DFT results

LAK on r2SCAN+rVV10 geometries predicts that 2H-MoS2 (P63/mmc) substitutionally doped with niobium to 7.7×10²⁰ cm⁻³ (4.17% of the molybdenum sites) (layered bulk crystal, periodic neutral dopants, pristine r2SCAN+rVV10 cell, no SOC) (remark: not checked against measurements) has a number of free holes per dopant of 1.